Relaxed structures from a DFT study of BF3 adsorbed on hydroxylated monoclinic HfO2(001), with 7.6 bridging OH per nm²

They can include metastable forms and reference structures, such as a clean host or a free molecule. Learned potentials proposed many of the starting structures, and made any amorphous part.

A slab (BF3H16Hf32O72), relaxed in r2SCAN+rVV10 with the first 36 atoms held:
124
Lattice="10.179 0 0 0 10.3684 0 0 0 28" pbc="T T F"
H 3.292 1.962 5
H 8.381 1.962 5.001
H 3.289 7.146 5
H 8.379 7.145 5
O 3.831 1.323 5.473
O 8.92 1.323 5.473
O 3.829 6.508 5.472
O 8.919 6.507 5.472
H 0.565 0.193 5.641
H 5.654 0.192 5.641
H 0.564 5.377 5.64
H 5.653 5.374 5.643
O 4.339 3.885 5.775
O 9.429 3.885 5.775
O 4.34 9.069 5.774
O 9.429 9.069 5.774
O 1.188 0.791 6.1
O 6.277 0.791 6.099
O 1.187 5.975 6.099
O 6.276 5.973 6.1
Hf 2.993 4.966 6.691
Hf 8.083 4.966 6.691
Hf 2.994 10.15 6.691
Hf 8.083 10.15 6.691
Hf 5.069 2.405 6.925
Hf 10.159 2.406 6.925
Hf 5.069 7.59 6.924
Hf 10.158 7.59 6.924
O 1.733 3.438 7.218
O 6.823 3.437 7.218
O 1.733 8.621 7.218
O 6.823 8.621 7.218
O 3.591 1.225 8.029
O 8.681 1.225 8.029
O 3.591 6.409 8.028
O 8.681 6.409 8.028
O 4.035 3.886 8.309
O 9.123 3.885 8.307
O 4.038 9.072 8.309
O 9.121 9.073 8.314
O 5.907 1.64 8.835
O 0.808 1.65 8.843
O 0.813 6.834 8.836
O 5.903 6.827 8.832
Hf 2.465 2.77 9.2
Hf 7.555 2.769 9.203
Hf 2.464 7.959 9.2
Hf 7.548 7.959 9.202
Hf 9.792 5.398 9.648
Hf 4.706 0.214 9.659
Hf 9.787 0.217 9.662
Hf 4.694 5.402 9.65
O 1.305 4.264 9.933
O 6.382 4.252 9.942
O 1.304 9.459 9.928
O 6.391 9.445 9.959
O 3.133 1.327 10.6
O 8.208 1.327 10.628
O 3.128 6.511 10.594
O 8.218 6.509 10.587
O 3.621 3.836 10.875
O 8.712 3.831 10.862
O 3.628 9.023 10.869
O 8.709 9.026 10.876
O 0.348 0.886 11.547
O 5.456 0.905 11.543
O 0.351 6.068 11.528
O 5.455 6.09 11.517
Hf 2.049 4.941 11.814
Hf 7.152 4.96 11.793
Hf 2.057 10.127 11.815
Hf 7.153 10.137 11.842
Hf 4.265 2.388 12.27
Hf 9.37 2.395 12.289
Hf 4.29 7.579 12.265
Hf 9.386 7.587 12.26
O 0.854 3.493 12.605
O 5.931 3.524 12.632
O 0.894 8.649 12.568
O 5.975 8.678 12.618
O 2.697 1.273 13.17
O 2.714 6.453 13.157
O 7.804 6.477 13.151
O 7.771 1.283 13.269
O 3.158 3.935 13.436
O 8.25 3.966 13.395
O 3.184 9.124 13.425
O 8.312 9.152 13.451
O 4.999 6.92 14.241
O 10.086 6.947 14.242
O 4.991 1.745 14.262
O 10.063 1.779 14.266
Hf 6.718 2.811 14.492
Hf 1.689 7.921 14.511
Hf 6.773 7.914 14.52
Hf 1.664 2.767 14.558
Hf 3.72 0.207 14.794
Hf 8.881 0.207 14.843
Hf 3.741 5.388 14.787
Hf 8.842 5.4 14.761
O 0.534 9.606 15.175
O 0.509 4.439 15.294
O 5.567 4.411 15.336
O 5.518 9.521 15.322
O 2.394 1.307 15.718
H 1.123 5.056 15.745
H 6.216 5.087 15.663
O 7.414 6.386 15.681
O 2.399 6.472 15.708
O 8.072 3.754 15.825
H 6.121 10.143 15.769
H 1.083 10.156 15.767
O 7.289 1.25 15.854
O 8.031 8.949 15.894
O 2.923 3.848 15.99
O 2.876 9.025 15.983
H 3.409 3.216 16.523
H 3.394 8.407 16.503
H 8.057 3.543 16.769
H 7.887 8.927 16.846
F 9.21 0.762 16.976
B 7.781 1.154 17.222
F 7.176 0.139 17.927
F 7.773 2.324 17.947

A slab (BF3H16Hf32O72), relaxed in r2SCAN+rVV10 with the first 36 atoms held:
124
Lattice="10.179 0 0 0 10.3684 0 0 0 28" pbc="T T F"
H 3.292 1.962 5
H 8.381 1.962 5.001
H 3.289 7.146 5
H 8.379 7.145 5
O 3.831 1.323 5.473
O 8.92 1.323 5.473
O 3.829 6.508 5.472
O 8.919 6.507 5.472
H 0.565 0.193 5.641
H 5.654 0.192 5.641
H 0.564 5.377 5.64
H 5.653 5.374 5.643
O 4.339 3.885 5.775
O 9.429 3.885 5.775
O 4.34 9.069 5.774
O 9.429 9.069 5.774
O 1.188 0.791 6.1
O 6.277 0.791 6.099
O 1.187 5.975 6.099
O 6.276 5.973 6.1
Hf 2.993 4.966 6.691
Hf 8.083 4.966 6.691
Hf 2.994 10.15 6.691
Hf 8.083 10.15 6.691
Hf 5.069 2.405 6.925
Hf 10.159 2.406 6.925
Hf 5.069 7.59 6.924
Hf 10.158 7.59 6.924
O 1.733 3.438 7.218
O 6.823 3.437 7.218
O 1.733 8.621 7.218
O 6.823 8.621 7.218
O 3.591 1.225 8.029
O 8.681 1.225 8.029
O 3.591 6.409 8.028
O 8.681 6.409 8.028
O 4.038 3.888 8.31
O 9.122 3.889 8.314
O 4.035 9.07 8.309
O 9.123 9.069 8.306
O 0.813 1.65 8.837
O 5.904 1.643 8.832
O 0.808 6.834 8.843
O 5.907 6.824 8.835
Hf 2.464 2.775 9.201
Hf 7.549 2.776 9.203
Hf 2.464 7.954 9.199
Hf 7.555 7.953 9.204
Hf 9.792 0.214 9.648
Hf 4.695 0.218 9.651
Hf 4.706 5.399 9.659
Hf 9.787 5.402 9.662
O 1.304 4.275 9.929
O 1.305 9.448 9.933
O 6.382 9.436 9.942
O 6.391 4.261 9.959
O 3.128 1.327 10.594
O 8.218 1.325 10.588
O 3.133 6.511 10.6
O 8.208 6.512 10.628
O 3.627 3.839 10.869
O 8.709 3.842 10.877
O 3.621 9.02 10.874
O 8.712 9.016 10.862
O 0.351 0.884 11.528
O 5.455 0.907 11.517
O 0.348 6.071 11.547
O 5.456 6.09 11.543
Hf 2.056 4.943 11.815
Hf 7.153 4.953 11.843
Hf 2.049 10.125 11.814
Hf 7.152 10.145 11.794
Hf 4.29 2.396 12.266
Hf 9.387 2.403 12.261
Hf 4.264 7.573 12.27
Hf 9.37 7.579 12.29
O 0.894 3.465 12.57
O 5.974 3.494 12.617
O 0.854 8.677 12.606
O 5.93 8.709 12.633
O 2.714 1.27 13.158
O 7.804 1.294 13.152
O 2.697 6.457 13.17
O 7.771 6.468 13.269
O 3.184 3.94 13.426
O 3.158 9.119 13.436
O 8.249 9.152 13.396
O 8.312 3.967 13.452
O 4.997 1.737 14.241
O 10.087 1.764 14.243
O 4.989 6.931 14.261
O 10.063 6.963 14.266
Hf 1.69 2.738 14.512
Hf 6.772 2.73 14.521
Hf 6.717 7.996 14.492
Hf 1.664 7.951 14.559
Hf 3.741 0.204 14.787
Hf 8.842 0.217 14.762
Hf 3.72 5.392 14.794
Hf 8.881 5.392 14.844
O 0.535 4.423 15.177
O 5.518 4.337 15.321
O 0.509 9.624 15.295
O 5.566 9.596 15.338
O 7.413 1.202 15.681
O 2.398 1.288 15.709
O 2.393 6.492 15.719
H 1.124 10.241 15.745
H 6.216 10.272 15.663
H 1.087 4.979 15.763
H 6.122 4.962 15.764
O 8.073 8.938 15.824
O 8.03 3.765 15.893
O 7.286 6.434 15.852
O 2.877 3.842 15.984
O 2.924 9.031 15.99
H 3.395 3.224 16.504
H 3.409 8.4 16.526
H 7.887 3.743 16.845
H 8.056 8.727 16.769
F 9.207 5.949 16.977
B 7.776 6.338 17.221
F 7.172 5.322 17.925
F 7.764 7.508 17.946

A slab (BF3H16Hf32O72), relaxed in r2SCAN+rVV10 with the first 36 atoms held:
124
Lattice="10.179 0 0 0 10.3684 0 0 0 28" pbc="T T F"
H 3.292 1.962 5
H 8.381 1.962 5.001
H 3.289 7.146 5
H 8.379 7.145 5
O 3.831 1.323 5.473
O 8.92 1.323 5.473
O 3.829 6.508 5.472
O 8.919 6.507 5.472
H 0.565 0.193 5.641
H 5.654 0.192 5.641
H 0.564 5.377 5.64
H 5.653 5.374 5.643
O 4.339 3.885 5.775
O 9.429 3.885 5.775
O 4.34 9.069 5.774
O 9.429 9.069 5.774
O 1.188 0.791 6.1
O 6.277 0.791 6.099
O 1.187 5.975 6.099
O 6.276 5.973 6.1
Hf 2.993 4.966 6.691
Hf 8.083 4.966 6.691
Hf 2.994 10.15 6.691
Hf 8.083 10.15 6.691
Hf 5.069 2.405 6.925
Hf 10.159 2.406 6.925
Hf 5.069 7.59 6.924
Hf 10.158 7.59 6.924
O 1.733 3.438 7.218
O 6.823 3.437 7.218
O 1.733 8.621 7.218
O 6.823 8.621 7.218
O 3.591 1.225 8.029
O 8.681 1.225 8.029
O 3.591 6.409 8.028
O 8.681 6.409 8.028
O 4.035 3.885 8.307
O 9.124 3.885 8.307
O 4.032 9.069 8.317
O 9.123 9.073 8.317
O 0.812 1.645 8.843
O 5.911 1.632 8.825
O 0.814 6.832 8.835
O 5.91 6.822 8.817
Hf 2.463 2.775 9.2
Hf 7.554 2.766 9.2
Hf 2.458 7.962 9.211
Hf 7.551 7.954 9.2
Hf 4.694 5.409 9.646
Hf 9.791 5.398 9.646
Hf 4.7 0.217 9.655
Hf 9.797 0.214 9.669
O 1.297 4.26 9.94
O 6.381 4.254 9.935
O 1.304 9.449 9.958
O 6.38 9.429 9.961
O 3.129 1.329 10.603
O 8.218 1.325 10.619
O 3.125 6.515 10.6
O 8.225 6.51 10.584
O 3.617 3.847 10.864
O 8.708 3.833 10.863
O 3.627 9.034 10.9
O 8.71 9.023 10.887
O 5.469 0.924 11.504
O 0.358 6.079 11.528
O 5.471 6.126 11.489
O 0.356 0.887 11.558
Hf 2.054 4.948 11.818
Hf 7.15 4.97 11.784
Hf 7.135 10.129 11.825
Hf 2.075 10.137 11.858
Hf 4.258 2.379 12.255
Hf 9.367 2.391 12.279
Hf 4.284 7.578 12.287
Hf 9.41 7.588 12.269
O 0.84 3.498 12.611
O 5.918 3.552 12.615
O 0.904 8.669 12.616
O 5.954 8.703 12.657
O 7.832 6.468 13.147
O 2.701 1.289 13.189
O 7.761 1.283 13.232
O 2.7 6.471 13.17
O 3.15 3.942 13.42
O 8.246 3.961 13.4
O 8.293 9.145 13.45
O 3.207 9.152 13.51
O 5.012 1.719 14.157
O 5.047 6.82 14.18
O 10.018 1.777 14.288
O 10.088 6.957 14.268
Hf 6.706 2.82 14.449
Hf 1.648 2.749 14.538
Hf 6.786 7.865 14.514
Hf 1.681 7.971 14.565
Hf 8.797 0.194 14.806
Hf 3.731 5.377 14.781
Hf 8.861 5.381 14.768
Hf 3.783 0.24 14.923
O 0.457 9.655 15.238
O 0.519 4.439 15.306
O 5.553 4.378 15.343
O 5.456 9.265 15.385
H 1.089 10.319 15.613
O 2.288 1.253 15.697
H 6.202 5.048 15.671
O 7.438 6.362 15.694
O 2.422 6.49 15.72
O 7.257 1.214 15.807
O 8.07 3.714 15.836
H 1.137 5.053 15.754
O 8.054 8.951 15.916
O 2.935 3.794 15.959
O 2.816 9.056 16.072
H 5.826 9.513 16.244
H 3.44 3.197 16.519
H 3.33 8.39 16.536
F 5.021 1.138 16.69
H 7.885 3.57 16.771
H 7.921 8.91 16.867
B 6.482 1.169 17.031
F 6.696 -0.001 17.753
F 6.667 2.298 17.798
